HSE run on TiGe3O8 in C2/m, on the lattice of SnGe3O8 finished: computed bandgap energy = 3.39 eV
GGA-PBEsol run on Pb2SnSSe2 in P-3m1, -2% biaxial strain in the (10-10) plane finished: computed bandgap energy = 0.00 eV
GGA-PBEsol run on BaMg2Zn in R3m finished: computed bandgap energy = 0.00 eV
HSE run on Mg2CuIn in Cmmm finished: computed bandgap energy = 0.00 eV
r2SCAN+rVV10 run on Al2CO in P-4m2 finished: computed bandgap energy = 1.37 eV
GGA-PBEsol run on Cd2Hg3ZnS6 in Cm finished: computed bandgap energy = 0.25 eV
HSE run on CsBiN in C2/m, +2% biaxial strain in the (010) plane, other dimensions held (remark: doubtful: it relaxed to a cell whose proportions differ from the given one's by over 8%) finished: computed bandgap energy = 0.00 eV
HSE run on GaAl2P3 in I-4m2, -1% biaxial strain in the (001) plane finished: computed bandgap energy = 2.20 eV